At the r²SCAN level, a neutral Nb vacancy defect (next to 1 Pd and 7 Ta) in Ta₅Nb₆Pd [#71] (24-atom supercell) shows a density of states N(E) averaged over approximately E_F ± 0.4 eV of 1.060 states/eV per atom.